DFT (r2SCAN) run on NbNi₄Zn₅ (#123) finished: ρλ product along the least favorable axis = 20.5 ×10⁻¹⁶ Ω m²
DFT (r2SCAN) run on MnNi₃ (#47) finished: formation energy from the elements = -0.11 eV per atom
r²SCAN+rVV10 run on Ca2LaZn2Si2 (R-3m) finished: La 5d electron count per atom (filled states) = 2.4, band center ε_5d − EF of occupied La states = -2.26 eV, La 4f electron count per atom (filled states) = 0.1, band center ε_4f − EF of occupied La states = -1.83 eV, Zn 3d electron count per atom (filled states) = 9.9, band center ε_3d − EF of occupied Zn states = -7.70 eV
DFT (r2SCAN) run on MgCu₁₅Zn₄ (#123) finished: spectral width of the hyperbolic regime = 0.00 eV, mean imaginary dielectric constant ε₂ due to interband transitions at wavelengths of 800 to 2500 nm = 7.9